compound & symmetry & functional & net magnetic moment μ [μB/atom] \\
\hline
La1 Na1 Nb4 O12 & Pmm2, No. 25 & r2SCAN meta-GGA & 0.00 \\
Ca5Sn3 & I4/mcm & r2SCAN meta-GGA & 0.00 \\
Li2 O6 Sb1 Ta1 & R3, No. 146 & r2SCAN meta-GGA & 0.00 \\
Cl2 O2 W1 & Fmm2, No. 42 & r²SCAN+D4 & 0.00 \\
F2 Hg1 O2 Pb2 & C2/m, No. 12 & rev-vdW-DF2 & 0.00 \\
TlIF4 & Immm & r²SCAN+rVV10 & 0.00 \\
B4 Ir3 Rh2 Sr2 & Fmmm, No. 69 & r2SCAN meta-GGA & 0.00 \\
BaNiSb3 & Pm-3m & r²SCAN+rVV10 & 0.00 \\
Cu1 O3 Ta1 & R-3c, No. 167 & r2SCAN meta-GGA & 0.00 \\
ReAlSi & Fmm2 & r2SCAN meta-GGA & 0.00 \\
Ag1 Au2 Y2 & I4/mmm, No. 139 & r2SCAN meta-GGA & 0.00 \\
ilmenite-type AgBiO3 & - & r2SCAN meta-GGA & 0.00 \\
Lu2 Sb2 Zr1 & P4/nmm, No. 129 & DFT (PBEsol) & 0.00 \\
Cr1 P1 Se3 & C2/m, No. 12 & r²SCAN+rVV10 & 0.65 \\
H2 O4 Rb1 Ta1 & P31m, No. 157 & PBE0 & 0.00 \\
Ag2 Cl4 Cs5 & P4/mmm, No. 123 & vdW-DF3-opt2 & 0.00 \\